Relaxed structures from a DFT study of interstitial Li at the C core of the basal 90° Shockley partial in SiC (P63mc)

They can include metastable forms and reference structures, such as a clean host or a free molecule. Learned potentials proposed many of the starting structures, and made any amorphous part.

The defect in the dipole's cell (C448LiSi448, charge -1), relaxed in r2SCAN:
897
Lattice="19.5527 -20.1928 -1.5565 17.7566 20.1928 1.5522 0 0 12.3107" pbc="T T T"
Si 8.963 -2.389 -0.168
C 8.885 -5.511 -0.053
C 17.572 -17.965 -0.01
Si 19.364 -17.343 -0.004
C 19.451 -15.449 -0.006
Si 15.937 -14.793 -0.007
Si 21.241 -14.826 -0.005
C 15.968 -12.903 -0.008
C 21.281 -12.923 -0.008
Si 14.204 -12.27 -0.009
Si 19.51 -12.289 -0.008
Si 24.852 -12.317 -0.014
C 14.202 -10.397 -0.01
C 19.519 -10.396 -0.009
C 24.864 -10.403 -0.011
Si 12.426 -9.782 -0.01
Si 17.741 -9.764 -0.01
Si 23.083 -9.76 -0.01
Si 28.431 -9.767 -0.013
C 12.408 -7.908 -0.013
C 17.72 -7.872 -0.011
C 23.075 -7.848 -0.009
C 28.439 -7.836 -0.007
Si 8.88 -7.356 -0.028
Si 14.168 -7.275 -0.01
Si 19.489 -7.242 -0.01
Si 24.857 -7.203 -0.007
Si 30.231 -7.21 -0.015
C 14.127 -5.399 -0.01
C 19.44 -5.353 -0.011
C 24.83 -5.29 -0.003
C 30.256 -5.292 -0.018
Si 10.638 -4.881 -0.013
Si 5.393 -4.819 -0.012
Si 15.874 -4.744 -0.009
Si 21.204 -4.709 -0.011
Si 32.075 -4.692 -0.009
Si 26.618 -4.622 0.032
C 10.646 -3.051 -0.006
C 5.461 -2.935 -0.009
C 15.779 -2.854 -0.007
C 21.097 -2.814 -0.016
C 32.155 -2.786 -0.013
Si 3.766 -2.242 0.018
Si 13.991 -2.247 -0.005
Si 19.279 -2.198 -0.015
Si 24.646 -2.118 0.011
Si 30.37 -2.109 -0.026
C 13.806 -0.36 0.007
C 19.09 -0.313 -0.02
C 35.992 -0.305 -0.004
C 26.566 -2.687 0.092
C 4.026 -0.349 0.083
Si 5.909 0.24 0.147
Si 12.001 0.231 0.054
Si 27.172 0.538 0.371
Si 9.397 0.214 1.196
C 8.032 -3.053 1.356
Si 25.084 0.534 1.404
C 8.975 2.092 1.43
C 20.222 -17.982 1.538
C 22.115 -15.469 1.536
C 16.803 -15.431 1.531
Si 23.918 -14.858 1.531
Si 18.582 -14.809 1.532
C 13.325 -12.879 1.531
C 18.621 -12.912 1.53
C 23.951 -12.944 1.527
Si 16.855 -12.279 1.53
Si 22.177 -12.299 1.53
C 11.548 -10.405 1.531
C 16.858 -10.396 1.529
C 22.189 -10.398 1.53
C 27.538 -10.415 1.526
Si 9.771 -9.802 1.53
Si 15.082 -9.771 1.529
Si 20.407 -9.764 1.53
Si 25.759 -9.761 1.528
C 9.762 -7.939 1.52
C 15.062 -7.89 1.526
C 20.391 -7.864 1.529
C 25.76 -7.837 1.531
Si 11.525 -7.312 1.534
Si 16.824 -7.254 1.528
Si 22.167 -7.229 1.53
Si 27.547 -7.193 1.537
C 6.24 -5.468 1.524
C 11.502 -5.449 1.539
C 16.777 -5.371 1.527
C 22.121 -5.334 1.53
C 27.555 -5.272 1.548
Si 8.011 -4.895 1.462
Si 13.24 -4.778 1.531
Si 18.531 -4.727 1.527
Si 23.893 -4.679 1.533
Si 29.381 -4.659 1.535
C 2.862 -2.878 1.545
C 13.171 -2.889 1.539
C 18.43 -2.835 1.525
C 23.781 -2.784 1.535
C 29.451 -2.761 1.535
Si 6.339 -2.366 1.53
Si 11.398 -2.303 1.522
Si 16.632 -2.215 1.527
Si 21.946 -2.177 1.53
Si 33.108 -2.175 1.531
C 16.466 -0.328 1.518
C 21.707 -0.295 1.527
C 33.35 -0.281 1.504
Si 14.671 0.295 1.523
Si 19.909 0.327 1.532
Si 35.15 0.335 1.528
Si 29.923 0.395 1.527
C 14.416 2.188 1.526
C 19.735 2.22 1.536
Si 10.777 2.753 1.515
Si 16.176 2.828 1.532
Si 21.476 2.864 1.537
Si 31.856 2.895 1.547
C 5.243 4.697 1.542
C 10.693 4.657 1.528
C 16.081 4.719 1.537
C 21.402 4.749 1.544
C 31.919 4.782 1.546
Si 7.056 5.298 1.519
Si 12.475 5.314 1.536
Si 17.847 5.357 1.54
C 7.076 7.223 1.533
C 12.445 7.226 1.539
C 17.802 7.252 1.543
C 23.12 7.282 1.55
C 28.427 7.325 1.546
Si 10.653 7.847 1.539
Si 16.015 7.87 1.542
Si 21.342 7.886 1.546
C 10.656 9.768 1.544
C 16.005 9.764 1.545
C 21.326 9.762 1.546
C 26.643 9.777 1.544
Si 14.226 10.398 1.545
Si 19.555 10.393 1.546
Si 24.865 10.382 1.545
C 24.861 12.247 1.542
C 14.245 12.306 1.549
C 19.564 12.283 1.548
Si 16.033 12.926 1.549
Si 21.339 12.894 1.547
C 21.375 14.774 1.55
Si 27.66 -2.095 1.609
C 11.195 -0.4 1.597
C 1.311 -0.32 1.55
Si 3.112 0.301 1.565
C 3.338 2.193 1.555
C 30.081 2.289 1.561
C 24.915 2.386 1.551
Si 5.172 2.796 1.553
Si 26.664 2.993 1.603
C 26.667 4.848 1.575
Si 23.15 5.403 1.552
Si 28.427 5.461 1.551
Si 26.651 7.918 1.552
C 16.085 14.82 1.553
Si 17.88 15.446 1.554
C 17.985 17.342 1.56
Si 16.241 17.992 1.556
C 28.154 -0.24 1.74
C 6.73 -0.532 1.766
C 8.251 -0.551 2.488
Si 8.722 -2.441 2.919
C 8.868 -5.472 3.033
Si 24.686 -2.122 3.044
C 13.889 -0.353 3.046
C 24.418 -0.239 3
C 30.814 -0.25 3.018
Si 22.563 0.358 3.047
Si 7.94 2.692 2.994
C 7.954 4.625 3.035
C 17.568 -17.965 3.07
Si 19.362 -17.343 3.075
C 19.448 -15.449 3.072
Si 15.948 -14.779 3.07
Si 21.239 -14.826 3.072
C 15.975 -12.895 3.07
C 21.28 -12.923 3.069
Si 14.207 -12.271 3.071
Si 19.509 -12.289 3.07
Si 24.855 -12.32 3.063
C 14.204 -10.399 3.069
C 19.518 -10.397 3.069
C 24.866 -10.405 3.067
Si 12.429 -9.784 3.069
Si 17.74 -9.765 3.069
Si 23.084 -9.761 3.068
Si 28.431 -9.767 3.067
C 12.414 -7.915 3.066
C 17.719 -7.874 3.068
C 23.076 -7.849 3.069
C 28.439 -7.836 3.076
Si 8.878 -7.332 3.054
Si 14.172 -7.276 3.064
Si 19.488 -7.243 3.068
Si 24.858 -7.204 3.07
Si 30.231 -7.211 3.078
C 14.137 -5.404 3.061
C 19.438 -5.354 3.069
C 24.832 -5.293 3.07
C 30.258 -5.292 3.086
Si 5.392 -4.825 3.073
Si 10.608 -4.803 3.062
Si 15.88 -4.744 3.066
Si 21.202 -4.71 3.069
Si 32.082 -4.7 3.077
Si 26.621 -4.625 3.077
C 5.462 -2.951 3.075
C 10.543 -2.898 3.058
C 15.797 -2.856 3.065
C 21.089 -2.818 3.068
C 32.175 -2.804 3.082
C 26.573 -2.691 3.08
Si 3.756 -2.252 3.082
Si 14.015 -2.239 3.071
Si 19.273 -2.201 3.069
Si 30.408 -2.113 3.073
C 3.915 -0.355 3.094
C 19.069 -0.317 3.066
C 35.985 -0.304 3.08
Si 5.7 0.239 3.122
Si 0.487 0.318 3.099
Si 12.105 0.262 3.116
Si 17.272 0.31 3.072
Si 32.557 0.361 3.056
C 6.052 2.126 3.069
C 11.724 2.141 3.058
C 17.083 2.205 3.073
C 22.361 2.245 3.079
C 32.706 2.255 3.08
C 27.527 2.378 3.149
Si 2.481 2.825 3.1
Si 13.489 2.804 3.073
Si 18.834 2.842 3.074
Si 24.075 2.929 3.101
Si 34.481 2.871 3.081
Si 29.276 3.001 3.095
C 13.397 4.696 3.074
C 18.748 4.73 3.078
C 24.034 4.8 3.102
C 29.3 4.853 3.085
Si 9.761 5.263 3.068
Si 15.169 5.342 3.079
Si 20.505 5.373 3.082
Si 25.785 5.446 3.109
Si 31.07 5.44 3.085
C 9.757 7.199 3.076
C 15.128 7.243 3.081
C 20.465 7.261 3.084
C 25.771 7.312 3.094
Si 7.978 7.853 3.074
Si 13.334 7.855 3.082
Si 18.684 7.877 3.083
Si 23.994 7.904 3.089
Si 29.31 7.924 3.086
C 13.33 9.764 3.084
C 18.67 9.763 3.084
C 23.981 9.769 3.085
Si 11.551 10.413 3.083
Si 16.895 10.397 3.084
Si 22.207 10.387 3.085
C 11.564 12.339 3.087
C 16.912 12.294 3.087
C 22.208 12.264 3.086
Si 13.361 12.947 3.087
Si 18.692 12.914 3.088
Si 23.982 12.862 3.08
C 13.404 14.848 3.088
C 18.74 14.803 3.091
Si 20.524 15.422 3.091
Si 15.213 15.464 3.091
C 15.316 17.363 3.093
Si 18.89 17.976 3.098
Li 10.048 -0.671 3.347
Si 27.875 0.565 3.444
C 8.005 -3.018 4.523
Si 8.184 0.211 4.485
Si 29.967 0.542 4.475
C 8.781 2.06 4.534
C 20.223 -17.981 4.613
Si 22.034 -17.366 4.618
C 22.116 -15.469 4.609
C 16.801 -15.433 4.61
Si 23.919 -14.859 4.604
Si 18.581 -14.81 4.611
C 13.321 -12.885 4.61
C 18.62 -12.913 4.609
C 23.952 -12.944 4.602
Si 16.855 -12.279 4.61
Si 22.178 -12.3 4.606
C 11.548 -10.404 4.607
C 16.858 -10.396 4.609
C 22.19 -10.398 4.607
C 27.537 -10.416 4.602
Si 9.772 -9.8 4.604
Si 15.082 -9.768 4.607
Si 20.408 -9.763 4.607
Si 25.76 -9.76 4.606
C 9.763 -7.937 4.591
C 15.061 -7.886 4.606
C 20.393 -7.862 4.607
C 25.759 -7.835 4.609
Si 11.522 -7.299 4.596
Si 16.823 -7.253 4.607
Si 22.169 -7.226 4.608
Si 27.542 -7.184 4.615
C 6.238 -5.469 4.607
C 11.501 -5.432 4.588
C 16.774 -5.371 4.608
C 22.127 -5.328 4.608
C 27.532 -5.248 4.627
Si 7.998 -4.867 4.576
Si 13.252 -4.783 4.6
Si 18.529 -4.726 4.608
Si 23.904 -4.672 4.607
Si 29.336 -4.609 4.611
C 2.873 -2.87 4.63
C 13.201 -2.921 4.598
C 18.424 -2.835 4.609
C 23.815 -2.769 4.598
C 29.334 -2.633 4.607
Si 6.326 -2.299 4.616
Si 11.449 -2.272 4.621
Si 16.624 -2.216 4.612
Si 21.956 -2.175 4.601
Si 33.12 -2.176 4.613
C 11.44 -0.464 4.594
C 6.428 -0.41 4.646
C 1.339 -0.321 4.646
C 16.444 -0.331 4.618
C 21.706 -0.295 4.577
C 33.351 -0.283 4.611
Si 14.635 0.283 4.629
Si 19.905 0.326 4.597
Si 35.149 0.336 4.622
Si 25.124 0.385 4.6
C 3.359 2.181 4.641
C 14.412 2.182 4.614
C 19.729 2.219 4.612
C 24.962 2.284 4.632
C 30.14 2.392 4.624
Si 10.7 2.632 4.591
Si 5.201 2.765 4.641
Si 16.171 2.822 4.615
Si 21.468 2.864 4.615
Si 31.889 2.938 4.621
C 10.658 4.597 4.604
C 5.254 4.677 4.624
C 16.081 4.714 4.616
C 21.398 4.75 4.621
C 31.939 4.811 4.622
Si 7.065 5.279 4.598
Si 12.454 5.284 4.612
Si 17.846 5.355 4.619
Si 23.144 5.416 4.628
Si 28.427 5.451 4.634
C 7.079 7.213 4.609
C 12.435 7.21 4.617
C 17.802 7.251 4.621
C 23.116 7.29 4.627
C 28.426 7.319 4.626
Si 10.652 7.845 4.615
Si 16.016 7.869 4.621
Si 21.34 7.889 4.624
Si 26.651 7.918 4.63
C 10.656 9.767 4.62
C 16.005 9.764 4.623
C 21.324 9.764 4.624
C 26.642 9.777 4.622
Si 14.227 10.401 4.622
Si 19.553 10.394 4.624
Si 24.866 10.386 4.622
C 14.245 12.308 4.625
C 19.563 12.282 4.626
C 24.862 12.255 4.619
Si 16.034 12.927 4.626
Si 21.338 12.894 4.626
C 16.085 14.822 4.629
C 21.372 14.772 4.628
Si 17.881 15.448 4.632
C 17.988 17.346 4.639
Si 16.24 17.993 4.635
Si 27.381 -2.067 4.675
Si 3.164 0.288 4.675
Si 26.671 2.974 4.676
C 26.665 4.835 4.651
C 26.898 -0.234 4.8
C 8.846 -0.57 5.906
Si 8.86 -2.346 6.043
C 17.573 -17.965 6.146
C 19.451 -15.45 6.15
Si 15.937 -14.793 6.148
Si 21.242 -14.827 6.149
C 15.968 -12.902 6.147
C 21.281 -12.924 6.146
Si 14.204 -12.269 6.146
Si 19.511 -12.289 6.147
Si 24.852 -12.316 6.14
C 14.201 -10.396 6.145
C 19.519 -10.397 6.146
C 24.864 -10.403 6.144
Si 12.426 -9.779 6.144
Si 17.741 -9.764 6.146
Si 23.083 -9.76 6.146
Si 28.431 -9.768 6.142
C 12.407 -7.905 6.139
C 17.72 -7.872 6.146
C 23.075 -7.848 6.147
C 28.439 -7.836 6.148
Si 8.88 -7.34 6.128
Si 14.168 -7.273 6.145
Si 19.489 -7.241 6.146
Si 24.857 -7.203 6.148
Si 30.231 -7.211 6.14
C 8.881 -5.493 6.107
C 14.128 -5.401 6.147
C 19.439 -5.352 6.147
C 30.256 -5.292 6.137
Si 5.396 -4.815 6.149
Si 10.626 -4.824 6.13
Si 15.873 -4.743 6.146
Si 21.203 -4.708 6.146
Si 32.075 -4.692 6.147
C 10.605 -2.975 6.124
C 21.094 -2.813 6.143
C 32.156 -2.786 6.142
Si 13.991 -2.238 6.148
Si 19.274 -2.199 6.147
Si 30.37 -2.109 6.129
C 19.076 -0.313 6.149
C 24.241 -0.263 6.103
C 30.636 -0.217 6.081
Si 11.975 0.224 6.145
Si 22.498 0.349 6.127
Si 32.49 0.371 6.128
C 11.694 2.125 6.141
C 22.352 2.245 6.15
Si 7.955 2.707 6.123
Si 13.466 2.784 6.146
C 7.957 4.638 6.137
Si 9.763 5.265 6.142
Si 7.978 7.852 6.15
Si 19.365 -17.344 6.151
C 24.83 -5.29 6.153
Si 26.618 -4.622 6.187
C 5.468 -2.932 6.159
C 15.781 -2.855 6.15
C 26.565 -2.687 6.247
Si 3.771 -2.24 6.181
Si 24.645 -2.118 6.167
C 4.021 -0.352 6.241
C 13.818 -0.357 6.184
C 35.998 -0.305 6.154
Si 0.488 0.319 6.174
Si 17.261 0.309 6.162
C 6.096 2.123 6.199
C 17.079 2.203 6.157
C 32.694 2.257 6.158
C 27.517 2.355 6.228
Si 18.832 2.839 6.155
Si 24.069 2.934 6.154
Si 29.268 2.949 6.178
Si 34.477 2.868 6.162
C 13.387 4.684 6.151
C 18.747 4.728 6.158
C 24.031 4.802 6.16
C 29.294 4.822 6.171
Si 15.162 5.334 6.153
Si 20.504 5.371 6.161
Si 25.784 5.445 6.183
Si 31.063 5.429 6.163
C 9.759 7.201 6.152
C 15.125 7.238 6.157
C 20.465 7.26 6.162
C 25.77 7.311 6.17
Si 13.333 7.853 6.155
Si 18.684 7.876 6.161
Si 23.994 7.904 6.166
Si 29.31 7.927 6.163
C 13.332 9.761 6.159
C 18.669 9.763 6.163
C 23.981 9.77 6.162
Si 11.553 10.408 6.16
Si 16.895 10.397 6.163
Si 22.207 10.388 6.163
C 11.57 12.328 6.165
C 16.912 12.295 6.165
C 22.209 12.265 6.163
Si 13.364 12.944 6.166
Si 18.692 12.916 6.166
Si 23.982 12.864 6.161
C 13.41 14.845 6.17
C 18.742 14.805 6.17
Si 20.528 15.427 6.171
Si 15.217 15.463 6.17
C 15.324 17.361 6.174
Si 18.898 17.977 6.182
Si 5.928 0.214 6.302
Si 27.172 0.538 6.526
Si 9.321 0.197 7.431
Si 8.013 -4.893 7.642
C 8.037 -3.074 7.582
Si 25.085 0.534 7.558
C 8.963 2.106 7.614
C 20.223 -17.981 7.694
C 22.115 -15.468 7.691
C 16.803 -15.431 7.686
Si 23.919 -14.858 7.683
Si 18.582 -14.808 7.686
C 13.325 -12.879 7.686
C 18.62 -12.912 7.685
C 23.951 -12.943 7.681
Si 16.854 -12.279 7.685
Si 22.177 -12.299 7.684
C 11.547 -10.405 7.684
C 16.857 -10.396 7.684
C 22.189 -10.397 7.685
C 27.538 -10.413 7.681
Si 9.771 -9.801 7.683
Si 15.082 -9.77 7.684
Si 20.407 -9.763 7.685
Si 25.759 -9.76 7.683
C 9.761 -7.938 7.673
C 15.061 -7.889 7.682
C 20.391 -7.864 7.685
C 25.76 -7.836 7.686
Si 11.521 -7.303 7.679
Si 16.822 -7.253 7.684
Si 22.167 -7.228 7.685
Si 27.547 -7.193 7.691
C 6.239 -5.471 7.685
C 11.495 -5.439 7.677
C 16.773 -5.369 7.685
C 22.121 -5.334 7.686
C 27.555 -5.272 7.703
Si 13.231 -4.769 7.679
Si 18.527 -4.725 7.685
Si 23.893 -4.679 7.689
Si 29.381 -4.659 7.69
C 2.869 -2.877 7.71
C 13.152 -2.883 7.684
C 18.419 -2.833 7.686
C 23.781 -2.784 7.691
C 29.451 -2.761 7.69
Si 6.359 -2.368 7.711
Si 11.367 -2.278 7.667
Si 16.614 -2.213 7.69
Si 21.945 -2.177 7.686
Si 33.109 -2.175 7.686
C 11.134 -0.403 7.714
C 1.325 -0.32 7.716
C 16.416 -0.328 7.709
C 21.706 -0.294 7.683
C 33.351 -0.281 7.659
Si 3.136 0.296 7.734
Si 14.586 0.284 7.724
Si 19.907 0.327 7.691
Si 35.152 0.335 7.684
Si 29.922 0.395 7.682
C 3.345 2.189 7.716
C 14.393 2.179 7.699
C 19.735 2.22 7.693
C 30.081 2.289 7.716
C 24.915 2.386 7.706
Si 10.751 2.746 7.67
Si 5.181 2.782 7.711
Si 16.159 2.819 7.694
Si 21.475 2.864 7.693
Si 31.855 2.896 7.702
C 5.247 4.689 7.699
C 10.69 4.656 7.686
C 16.073 4.712 7.694
C 21.401 4.749 7.7
C 26.667 4.848 7.73
C 31.919 4.782 7.701
Si 7.057 5.3 7.673
Si 12.47 5.309 7.69
Si 17.841 5.353 7.696
Si 23.15 5.404 7.707
Si 28.427 5.462 7.706
C 7.076 7.225 7.687
C 12.444 7.223 7.695
C 17.799 7.249 7.699
C 23.12 7.282 7.705
C 28.426 7.326 7.701
Si 10.654 7.845 7.692
Si 16.012 7.866 7.698
Si 21.342 7.885 7.701
Si 26.651 7.92 7.706
C 10.656 9.767 7.698
C 16.004 9.762 7.7
C 21.326 9.762 7.701
C 26.643 9.78 7.698
Si 14.226 10.398 7.7
Si 19.555 10.394 7.701
Si 24.866 10.386 7.7
C 14.246 12.305 7.704
C 19.564 12.283 7.704
C 24.862 12.252 7.697
Si 16.034 12.926 7.705
Si 21.34 12.896 7.703
C 16.086 14.821 7.709
C 21.376 14.776 7.707
Si 17.882 15.447 7.71
C 17.991 17.342 7.718
Si 16.245 17.992 7.712
Si 27.66 -2.095 7.764
Si 26.665 2.993 7.758
C 28.154 -0.24 7.895
C 6.71 -0.539 7.967
C 8.249 -0.535 8.733
Si 8.786 -2.361 9.09
Si 7.942 2.716 9.148
C 17.567 -17.964 9.225
Si 19.36 -17.341 9.229
C 19.448 -15.448 9.226
Si 15.948 -14.779 9.226
Si 21.238 -14.824 9.226
C 15.974 -12.895 9.225
C 21.279 -12.921 9.224
Si 14.207 -12.272 9.226
Si 19.509 -12.288 9.225
Si 24.853 -12.316 9.218
C 14.203 -10.399 9.224
C 19.518 -10.396 9.224
C 24.865 -10.403 9.222
Si 12.428 -9.784 9.221
Si 17.739 -9.765 9.224
Si 23.083 -9.76 9.223
Si 28.431 -9.766 9.222
C 12.412 -7.915 9.214
C 17.718 -7.873 9.223
C 23.076 -7.848 9.224
C 28.439 -7.835 9.231
Si 8.88 -7.343 9.212
Si 14.168 -7.274 9.218
Si 19.488 -7.242 9.224
Si 24.858 -7.204 9.225
Si 30.231 -7.21 9.233
C 8.874 -5.492 9.195
C 14.127 -5.398 9.216
C 19.436 -5.353 9.224
C 24.833 -5.293 9.225
C 30.258 -5.292 9.241
Si 5.396 -4.824 9.233
Si 10.608 -4.819 9.206
Si 15.87 -4.741 9.222
Si 21.201 -4.71 9.224
Si 32.082 -4.7 9.232
Si 26.621 -4.625 9.232
C 10.562 -2.93 9.212
C 15.769 -2.85 9.225
C 21.087 -2.818 9.224
C 32.175 -2.805 9.237
C 26.574 -2.691 9.235
Si 3.767 -2.252 9.25
Si 13.971 -2.242 9.227
Si 19.27 -2.199 9.225
Si 24.688 -2.122 9.199
Si 30.408 -2.113 9.227
C 19.064 -0.315 9.223
C 35.986 -0.303 9.235
C 24.422 -0.239 9.154
C 30.814 -0.25 9.172
Si 17.264 0.311 9.231
Si 22.567 0.359 9.2
Si 32.556 0.361 9.21
C 6.061 2.125 9.241
C 11.669 2.122 9.24
C 17.082 2.205 9.229
C 22.363 2.246 9.233
C 32.706 2.256 9.235
Si 13.459 2.779 9.236
Si 18.833 2.843 9.229
Si 34.481 2.872 9.235
C 7.951 4.642 9.195
C 13.381 4.68 9.232
C 18.747 4.73 9.234
C 29.3 4.853 9.24
Si 9.759 5.272 9.22
Si 15.159 5.332 9.234
Si 20.504 5.373 9.237
Si 31.069 5.44 9.24
C 9.757 7.205 9.232
C 15.123 7.237 9.237
C 20.465 7.261 9.239
C 25.771 7.312 9.249
Si 7.977 7.856 9.229
Si 13.332 7.855 9.236
Si 18.683 7.876 9.237
Si 23.994 7.904 9.243
Si 29.31 7.925 9.24
C 13.33 9.764 9.239
C 18.669 9.763 9.239
C 23.981 9.769 9.239
Si 11.55 10.413 9.238
Si 16.895 10.396 9.239
Si 22.207 10.387 9.24
C 11.564 12.339 9.242
C 16.912 12.294 9.243
C 22.208 12.264 9.241
Si 13.361 12.947 9.242
Si 18.693 12.915 9.244
Si 23.981 12.863 9.237
C 13.404 14.848 9.243
C 18.742 14.804 9.248
Si 20.527 15.424 9.249
Si 15.214 15.464 9.246
C 15.317 17.363 9.248
C 5.47 -2.95 9.252
C 3.949 -0.354 9.281
C 13.709 -0.362 9.28
Si 5.747 0.231 9.334
Si 11.819 0.22 9.304
Si 0.489 0.319 9.255
C 27.527 2.378 9.304
Si 2.482 2.827 9.255
Si 24.076 2.93 9.256
Si 29.277 3.001 9.25
C 24.035 4.801 9.257
Si 25.785 5.447 9.264
Si 18.897 17.976 9.259
Si 27.875 0.565 9.599
Si 8.312 0.205 10.493
Si 29.967 0.542 10.63
C 9.764 -7.949 10.748
Si 11.524 -7.314 10.748
C 11.501 -5.452 10.741
Si 8.012 -4.872 10.726
C 8.042 -3.015 10.68
C 21.712 -0.294 10.729
Si 19.915 0.328 10.746
C 8.79 2.078 10.682
C 20.219 -17.979 10.767
Si 22.028 -17.36 10.772
C 22.113 -15.464 10.764
C 16.801 -15.433 10.765
Si 23.916 -14.852 10.759
Si 18.581 -14.809 10.767
C 13.322 -12.886 10.765
C 18.62 -12.913 10.765
C 23.95 -12.94 10.757
Si 16.855 -12.278 10.765
Si 22.176 -12.298 10.762
C 11.55 -10.406 10.761
C 16.857 -10.395 10.764
C 22.189 -10.397 10.762
C 27.537 -10.414 10.758
Si 9.772 -9.807 10.759
Si 15.081 -9.768 10.762
Si 20.408 -9.762 10.763
Si 25.759 -9.759 10.761
C 15.058 -7.885 10.76
C 20.393 -7.862 10.762
C 25.759 -7.834 10.765
Si 16.821 -7.252 10.761
Si 22.17 -7.226 10.763
Si 27.542 -7.184 10.77
C 6.247 -5.469 10.764
C 16.771 -5.369 10.761
C 22.128 -5.328 10.762
C 27.533 -5.248 10.782
Si 13.242 -4.789 10.757
Si 18.526 -4.726 10.762
Si 23.905 -4.672 10.762
Si 29.336 -4.608 10.766
C 2.868 -2.871 10.786
C 13.177 -2.911 10.763
C 18.417 -2.834 10.762
C 23.816 -2.769 10.753
C 29.334 -2.633 10.763
Si 11.404 -2.359 10.776
Si 6.359 -2.305 10.783
Si 16.614 -2.214 10.763
Si 21.959 -2.175 10.754
Si 33.118 -2.176 10.767
Si 27.381 -2.067 10.83
C 1.339 -0.32 10.803
C 16.423 -0.328 10.766
C 33.349 -0.283 10.765
Si 3.161 0.295 10.832
Si 14.606 0.288 10.774
Si 35.146 0.337 10.776
Si 25.125 0.385 10.755
C 3.357 2.187 10.799
C 14.411 2.182 10.767
C 19.733 2.22 10.764
C 24.962 2.284 10.788
C 30.139 2.392 10.779
Si 10.687 2.677 10.753
Si 5.197 2.777 10.795
Si 16.172 2.824 10.767
Si 21.471 2.865 10.769
Si 31.889 2.938 10.776
Si 26.671 2.974 10.832
C 10.656 4.616 10.766
C 5.252 4.685 10.78
C 16.079 4.715 10.771
C 21.4 4.751 10.775
C 26.665 4.835 10.806
C 31.939 4.811 10.777
Si 7.062 5.29 10.752
Si 12.454 5.291 10.768
Si 17.845 5.356 10.773
Si 23.144 5.417 10.783
Si 28.427 5.451 10.789
C 7.078 7.22 10.765
C 12.435 7.213 10.772
C 17.801 7.251 10.776
C 23.116 7.29 10.782
C 28.427 7.319 10.781
Si 10.651 7.849 10.77
Si 16.014 7.868 10.775
Si 21.34 7.889 10.779
Si 26.652 7.917 10.784
C 10.656 9.769 10.776
C 16.005 9.763 10.777
C 21.325 9.764 10.779
C 26.643 9.776 10.775
Si 14.227 10.401 10.777
Si 19.554 10.394 10.779
Si 24.866 10.384 10.777
C 14.245 12.309 10.78
C 19.564 12.283 10.782
C 24.862 12.25 10.775
Si 16.034 12.927 10.781
Si 21.339 12.894 10.781
C 16.085 14.822 10.785
C 21.375 14.772 10.786
Si 17.881 15.448 10.787
C 17.987 17.346 10.794
Si 16.24 17.993 10.79
C 6.563 -0.409 10.886
C 11.021 -0.531 10.983
C 26.898 -0.234 10.956
C 9.478 -0.556 11.694
C 30.635 -0.217 12.237
C 24.242 -0.264 12.258
Si 0.477 0.322 12.325
Si 17.284 0.313 12.294
Si 22.5 0.349 12.281
Si 32.489 0.371 12.283
C 11.702 2.123 12.288
C 17.089 2.206 12.303
C 22.353 2.245 12.305
C 32.694 2.257 12.314
Si 7.952 2.721 12.263
Si 13.48 2.795 12.297
Si 18.839 2.842 12.306
Si 24.07 2.934 12.309
Si 29.268 2.949 12.333
Si 34.476 2.868 12.317
C 7.956 4.643 12.291
C 13.388 4.689 12.306
C 18.75 4.73 12.311
C 24.032 4.803 12.315
C 29.294 4.822 12.326
Si 9.761 5.277 12.302
Si 15.166 5.338 12.308
Si 20.507 5.373 12.315
Si 25.785 5.444 12.338
Si 31.063 5.428 12.318
C 9.758 7.207 12.308
C 15.126 7.24 12.313
C 20.466 7.261 12.317
C 25.771 7.311 12.326
Si 7.977 7.856 12.307
Si 13.334 7.856 12.31
Si 18.685 7.877 12.315
Si 23.994 7.903 12.321
Si 29.311 7.925 12.318
C 13.332 9.763 12.314
C 18.67 9.763 12.317
C 23.981 9.767 12.317
Si 11.552 10.409 12.316
Si 16.895 10.397 12.317
Si 22.208 10.387 12.318
C 11.57 12.328 12.32
C 16.911 12.295 12.32
C 22.211 12.265 12.319
Si 13.364 12.944 12.322
Si 18.692 12.915 12.321
Si 23.986 12.862 12.315
C 13.41 14.845 12.325
C 18.741 14.805 12.325
Si 20.526 15.426 12.326
Si 15.216 15.463 12.325
C 15.322 17.361 12.328
Si 18.895 17.977 12.337
C 6.09 2.138 12.354
C 27.516 2.355 12.383
